{"compound": "Mo + Cd system (two neutral atoms in free space)", "system": "lowest electronic state found, relative to the separated-atom limit", "method": "scalar-relativistic r²SCAN", "remark": "not checked against measurements", "interaction energy at a separation of 1.4 Å [eV]": 43.88, "interaction energy at a separation of 1.5 Å [eV]": 30.25, "interaction energy at a separation of 1.6 Å [eV]": 20.73, "interaction energy at a separation of 1.8 Å [eV]": 9.851, "interaction energy at a separation of 2 Å [eV]": 4.337, "interaction energy at a separation of 2.2 Å [eV]": 1.665}
{"compound": "B + Fe system (two neutral atoms in free space)", "system": "lowest electronic state found, relative to the separated-atom limit", "method": "scalar-relativistic LDA", "remark": "not checked against measurements", "interaction energy at a separation of 0.8 Å [eV]": 44.69, "interaction energy at a separation of 0.9 Å [eV]": 23.72, "interaction energy at a separation of 1 Å [eV]": 11.54, "interaction energy at a separation of 1.1 Å [eV]": 4.554, "interaction energy at a separation of 1.2 Å [eV]": 0.441, "interaction energy at a separation of 1.3 Å [eV]": -1.961}
{"compound": "Y + W system (two neutral atoms in free space)", "system": "lowest electronic state found, relative to the separated-atom limit", "method": "scalar-relativistic CCSD(T)", "remark": "not checked against measurements", "interaction energy at a separation of 0.6 Å [eV]": 1747.1, "interaction energy at a separation of 0.7 Å [eV]": 993.6, "interaction energy at a separation of 0.8 Å [eV]": 594.1, "interaction energy at a separation of 0.9 Å [eV]": 362.1, "interaction energy at a separation of 1 Å [eV]": 223.0}
{"compound": "Li + S system (two neutral atoms in free space)", "system": "lowest electronic state found, relative to the separated-atom limit", "method": "scalar-relativistic PBE0", "remark": "not checked against measurements", "interaction energy at a separation of 0.05 Å [eV]": 9862.8, "interaction energy at a separation of 0.07 Å [eV]": 6307.7, "interaction energy at a separation of 0.1 Å [eV]": 3763.7, "interaction energy at a separation of 0.125 Å [eV]": 2651.2, "interaction energy at a separation of 0.15 Å [eV]": 1962.1, "interaction energy at a separation of 0.2 Å [eV]": 1197.7}
{"compound": "an isolated pair of neutral Cu atoms", "system": "lowest electronic state found, relative to the separate atoms", "method": "scalar-relativistic CCSD(T)", "remark": "not checked against measurements", "interaction energy at a separation of 0.9 Å [eV]": 146.1, "interaction energy at a separation of 1 Å [eV]": 88.63, "interaction energy at a separation of 1.1 Å [eV]": 54.40, "interaction energy at a separation of 1.4 Å [eV]": 11.27, "interaction energy at a separation of 1.5 Å [eV]": 6.023, "interaction energy at a separation of 1.6 Å [eV]": 2.735}
{"compound": "an isolated pair of neutral He and Al atoms", "system": "lowest electronic state found, relative to the separate atoms", "method": "scalar-relativistic Hartree-Fock", "remark": "not checked against measurements", "interaction energy at a separation of 0.05 Å [eV]": 5441.7, "interaction energy at a separation of 0.07 Å [eV]": 3503.3, "interaction energy at a separation of 0.1 Å [eV]": 2114.8, "interaction energy at a separation of 0.125 Å [eV]": 1497.4, "interaction energy at a separation of 0.15 Å [eV]": 1105.8, "interaction energy at a separation of 0.2 Å [eV]": 658.8}
{"compound": "K + Ca system (two neutral atoms in free space)", "system": "lowest electronic state found, relative to the separated-atom limit", "method": "scalar-relativistic r²SCAN", "remark": "not checked against measurements", "interaction energy at a separation of 1.1 Å [eV]": 67.52, "interaction energy at a separation of 1.2 Å [eV]": 48.27, "interaction energy at a separation of 1.3 Å [eV]": 34.77, "interaction energy at a separation of 1.4 Å [eV]": 25.22, "interaction energy at a separation of 1.5 Å [eV]": 18.36, "interaction energy at a separation of 1.6 Å [eV]": 13.45}
{"compound": "S + La system (two neutral atoms in free space)", "system": "lowest electronic state found, relative to the separated-atom limit", "method": "scalar-relativistic ωB97M-V", "remark": "not checked against measurements", "interaction energy at a separation of 2 Å [eV]": -4.058, "interaction energy at a separation of 2.2 Å [eV]": -5.691}
{"compound": "an isolated pair of neutral Mo and Re atoms", "system": "lowest electronic state found, relative to the separate atoms", "method": "scalar-relativistic ωB97M-V", "remark": "not checked against measurements", "interaction energy at a separation of 0.8 Å [eV]": 632.4, "interaction energy at a separation of 0.9 Å [eV]": 372.2, "interaction energy at a separation of 1 Å [eV]": 220.5}
{"compound": "Se + La system (two neutral atoms in free space)", "system": "lowest electronic state found, relative to the separated-atom limit", "method": "scalar-relativistic MP2", "remark": "not checked against measurements", "interaction energy at a separation of 0.4 Å [eV]": 5178.3, "interaction energy at a separation of 0.45 Å [eV]": 3656.9, "interaction energy at a separation of 0.5 Å [eV]": 2676.8, "interaction energy at a separation of 0.6 Å [eV]": 1539.2, "interaction energy at a separation of 0.8 Å [eV]": 555.6, "interaction energy at a separation of 0.9 Å [eV]": 349.0}
{"compound": "Li + Os system (two neutral atoms in free space)", "system": "lowest electronic state found, relative to the separated-atom limit", "method": "scalar-relativistic Hartree-Fock", "remark": "not checked against measurements", "interaction energy at a separation of 0.4 Å [eV]": 713.9, "interaction energy at a separation of 0.45 Å [eV]": 512.0, "interaction energy at a separation of 0.5 Å [eV]": 374.1, "interaction energy at a separation of 0.6 Å [eV]": 210.5}
{"compound": "Mg + Br system (two neutral atoms in free space)", "system": "lowest electronic state found, relative to the separated-atom limit", "method": "scalar-relativistic Hartree-Fock", "remark": "not checked against measurements; the basis may hold a barely bound electron too tightly", "interaction energy at a separation of 0.6 Å [eV]": 511.5}
{"compound": "Y + Ir system (two neutral atoms in free space)", "system": "lowest electronic state found, relative to the separated-atom limit", "method": "scalar-relativistic CCSD(T)", "remark": "not checked against measurements; lacks spin-orbit coupling, which matters here", "interaction energy at a separation of 1.1 Å [eV]": 139.3, "interaction energy at a separation of 1.2 Å [eV]": 84.18, "interaction energy at a separation of 1.3 Å [eV]": 49.85, "interaction energy at a separation of 1.4 Å [eV]": 28.25, "interaction energy at a separation of 1.5 Å [eV]": 14.66, "interaction energy at a separation of 1.6 Å [eV]": 6.191}
{"compound": "an isolated pair of neutral V and Co atoms", "system": "lowest electronic state found, relative to the separate atoms", "method": "scalar-relativistic PBE0", "remark": "not checked against measurements", "interaction energy at a separation of 0.5 Å [eV]": 1075.9, "interaction energy at a separation of 0.6 Å [eV]": 539.9, "interaction energy at a separation of 0.7 Å [eV]": 288.4, "interaction energy at a separation of 0.8 Å [eV]": 163.2, "interaction energy at a separation of 0.9 Å [eV]": 94.67, "interaction energy at a separation of 1 Å [eV]": 54.47}
{"compound": "Cu + W system (two neutral atoms in free space)", "system": "lowest electronic state found, relative to the separated-atom limit", "method": "scalar-relativistic Hartree-Fock", "remark": "not checked against measurements; lacks spin-orbit coupling, which matters here", "interaction energy at a separation of 1 Å [eV]": 149.3, "interaction energy at a separation of 1.1 Å [eV]": 92.93, "interaction energy at a separation of 1.2 Å [eV]": 58.95, "interaction energy at a separation of 1.3 Å [eV]": 38.18, "interaction energy at a separation of 1.4 Å [eV]": 25.30, "interaction energy at a separation of 1.5 Å [eV]": 17.16}
{"compound": "Ge + Os system (two neutral atoms in free space)", "system": "lowest electronic state found, relative to the separated-atom limit", "method": "scalar-relativistic PBE0", "remark": "not checked against measurements", "interaction energy at a separation of 0.8 Å [eV]": 482.1, "interaction energy at a separation of 0.9 Å [eV]": 292.7}
{"compound": "Fe + Sb system (two neutral atoms in free space)", "system": "lowest electronic state found, relative to the separated-atom limit", "method": "scalar-relativistic LDA", "remark": "not checked against measurements", "interaction energy at a separation of 0.7 Å [eV]": 625.4, "interaction energy at a separation of 0.8 Å [eV]": 384.1, "interaction energy at a separation of 0.9 Å [eV]": 244.3, "interaction energy at a separation of 1 Å [eV]": 156.6, "interaction energy at a separation of 1.1 Å [eV]": 98.87, "interaction energy at a separation of 1.2 Å [eV]": 61.99}
{"compound": "C + Rh system (two neutral atoms in free space)", "system": "lowest electronic state found, relative to the separated-atom limit", "method": "scalar-relativistic CCSD(T)", "remark": "not checked against measurements", "interaction energy at a separation of 0.15 Å [eV]": 8896.3, "interaction energy at a separation of 0.2 Å [eV]": 5252.7, "interaction energy at a separation of 0.25 Å [eV]": 3322.5, "interaction energy at a separation of 0.3 Å [eV]": 2175.8, "interaction energy at a separation of 0.35 Å [eV]": 1475.4, "interaction energy at a separation of 0.4 Å [eV]": 1035.9}
{"compound": "Co + Ta system (two neutral atoms in free space)", "system": "lowest electronic state found, relative to the separated-atom limit", "method": "scalar-relativistic r²SCAN", "remark": "not checked against measurements", "interaction energy at a separation of 0.3 Å [eV]": 10741.9, "interaction energy at a separation of 0.35 Å [eV]": 7099.8, "interaction energy at a separation of 0.4 Å [eV]": 4783.4, "interaction energy at a separation of 0.45 Å [eV]": 3320.7, "interaction energy at a separation of 0.5 Å [eV]": 2371.0, "interaction energy at a separation of 0.6 Å [eV]": 1269.6}
{"compound": "Se + Hf system (two neutral atoms in free space)", "system": "lowest electronic state found, relative to the separated-atom limit", "method": "scalar-relativistic CCSD(T)", "remark": "not checked against measurements; lacks spin-orbit coupling, which matters here", "interaction energy at a separation of 1.8 Å [eV]": 0.691, "interaction energy at a separation of 2 Å [eV]": -3.753, "interaction energy at a separation of 2.2 Å [eV]": -5.253}
{"compound": "Li + Mg system (two neutral atoms in free space)", "system": "lowest electronic state found, relative to the separated-atom limit", "method": "scalar-relativistic r²SCAN", "remark": "not checked against measurements", "interaction energy at a separation of 2 Å [eV]": 1.220, "interaction energy at a separation of 2.2 Å [eV]": 0.504, "interaction energy at a separation of 2.4 Å [eV]": 0.067, "interaction energy at a separation of 2.6 Å [eV]": -0.178}
{"compound": "free pair of neutral aluminum atoms", "system": "lowest electronic state found, relative to the separated-atom limit", "method": "scalar-relativistic PBE0", "remark": "not checked against measurements", "interaction energy at a separation of 0.8 Å [eV]": 105.6, "interaction energy at a separation of 0.9 Å [eV]": 68.74, "interaction energy at a separation of 1 Å [eV]": 46.97, "interaction energy at a separation of 1.1 Å [eV]": 33.34, "interaction energy at a separation of 1.2 Å [eV]": 24.25, "interaction energy at a separation of 1.3 Å [eV]": 17.70}
{"compound": "P + V system (two neutral atoms in free space)", "system": "lowest electronic state found, relative to the separated-atom limit", "method": "scalar-relativistic LDA", "remark": "not checked against measurements", "interaction energy at a separation of 1 Å [eV]": 62.38, "interaction energy at a separation of 1.1 Å [eV]": 37.47, "interaction energy at a separation of 1.2 Å [eV]": 22.86, "interaction energy at a separation of 1.3 Å [eV]": 13.49, "interaction energy at a separation of 1.4 Å [eV]": 7.251, "interaction energy at a separation of 1.5 Å [eV]": 2.631}
{"compound": "Se + Pt system (two neutral atoms in free space)", "system": "lowest electronic state found, relative to the separated-atom limit", "method": "scalar-relativistic r²SCAN", "remark": "not checked against measurements; lacks spin-orbit coupling, which matters here", "interaction energy at a separation of 1.1 Å [eV]": 129.8, "interaction energy at a separation of 1.2 Å [eV]": 79.15, "interaction energy at a separation of 1.3 Å [eV]": 47.60, "interaction energy at a separation of 1.4 Å [eV]": 27.71, "interaction energy at a separation of 1.5 Å [eV]": 15.05, "interaction energy at a separation of 1.6 Å [eV]": 7.009}
{"compound": "Li + Y system (two neutral atoms in free space)", "system": "lowest electronic state found, relative to the separated-atom limit", "method": "scalar-relativistic ωB97M-V", "remark": "not checked against measurements", "interaction energy at a separation of 0.1 Å [eV]": 8118.5, "interaction energy at a separation of 0.125 Å [eV]": 5621.6, "interaction energy at a separation of 0.15 Å [eV]": 4068.4, "interaction energy at a separation of 0.2 Å [eV]": 2353.3, "interaction energy at a separation of 0.25 Å [eV]": 1513.8, "interaction energy at a separation of 0.3 Å [eV]": 1048.7}
{"compound": "Kr + Hf system (two neutral atoms in free space)", "system": "lowest electronic state found, relative to the separated-atom limit", "method": "scalar-relativistic LDA", "remark": "not checked against measurements", "interaction energy at a separation of 0.8 Å [eV]": 532.0, "interaction energy at a separation of 0.9 Å [eV]": 330.9, "interaction energy at a separation of 1 Å [eV]": 211.1}
{"compound": "Al + Cr system (two neutral atoms in free space)", "system": "lowest electronic state found, relative to the separated-atom limit", "method": "scalar-relativistic MP2", "remark": "not checked against measurements", "interaction energy at a separation of 0.45 Å [eV]": 892.2, "interaction energy at a separation of 0.5 Å [eV]": 658.5, "interaction energy at a separation of 0.6 Å [eV]": 387.9, "interaction energy at a separation of 0.7 Å [eV]": 247.9, "interaction energy at a separation of 0.8 Å [eV]": 162.1, "interaction energy at a separation of 1 Å [eV]": 64.29}
{"compound": "an isolated pair of neutral Zr and Pt atoms", "system": "lowest electronic state found, relative to the separate atoms", "method": "scalar-relativistic LDA", "remark": "not checked against measurements; lacks spin-orbit coupling, which matters here", "interaction energy at a separation of 1.1 Å [eV]": 141.7, "interaction energy at a separation of 1.2 Å [eV]": 85.58, "interaction energy at a separation of 1.3 Å [eV]": 50.71, "interaction energy at a separation of 1.4 Å [eV]": 28.77, "interaction energy at a separation of 1.5 Å [eV]": 14.74, "interaction energy at a separation of 1.6 Å [eV]": 5.850}
{"compound": "Rb + Os system (two neutral atoms in free space)", "system": "lowest electronic state found, relative to the separated-atom limit", "method": "scalar-relativistic r²SCAN", "remark": "not checked against measurements; lacks spin-orbit coupling, which matters here", "interaction energy at a separation of 1.8 Å [eV]": 5.524, "interaction energy at a separation of 2 Å [eV]": 2.049, "interaction energy at a separation of 2.2 Å [eV]": 0.314, "interaction energy at a separation of 2.4 Å [eV]": -0.661, "interaction energy at a separation of 2.6 Å [eV]": -1.212}
{"compound": "an isolated pair of neutral Te and Bi atoms", "system": "lowest electronic state found, relative to the separate atoms", "method": "scalar-relativistic Hartree-Fock", "remark": "not checked against measurements", "interaction energy at a separation of 0.9 Å [eV]": 617.3, "interaction energy at a separation of 1 Å [eV]": 393.9, "interaction energy at a separation of 1.1 Å [eV]": 254.1}
{"compound": "Ca + Bi system (two neutral atoms in free space)", "system": "lowest electronic state found, relative to the separated-atom limit", "method": "scalar-relativistic PBE0", "remark": "not checked against measurements; lacks spin-orbit coupling, which matters here", "interaction energy at a separation of 1.8 Å [eV]": 10.38, "interaction energy at a separation of 2 Å [eV]": 4.636, "interaction energy at a separation of 2.2 Å [eV]": 1.770, "interaction energy at a separation of 2.4 Å [eV]": 0.194, "interaction energy at a separation of 2.6 Å [eV]": -0.646}
{"compound": "free pair of neutral molybdenum atoms", "system": "lowest electronic state found, relative to the separated-atom limit", "method": "scalar-relativistic r²SCAN", "remark": "not checked against measurements", "interaction energy at a separation of 0.7 Å [eV]": 861.3, "interaction energy at a separation of 0.8 Å [eV]": 515.7, "interaction energy at a separation of 0.9 Å [eV]": 303.4, "interaction energy at a separation of 1 Å [eV]": 178.1, "interaction energy at a separation of 1.1 Å [eV]": 104.5, "interaction energy at a separation of 1.2 Å [eV]": 60.55}